amorphous Ga-Zn mixed oxide with a molar Ga-to-Zn ratio of 1:1, Zn atom (bonded to 5 O; 3.93 Å from the defect) at an O vacancy (charge +2; the missing O was bonded to 2 Ga and 1 Zn; nearest metals Zn at 2.7 Å, Ga at 2.7 Å, Ga at 3.1 Å, Zn at 3.7 Å and Ga at 3.8 Å); LAK on r²SCAN geometries (remark: such values missed their lab check; a learned potential made the glass); quadrupole coupling C_Q of ⁶⁷Zn: -27.0 MHz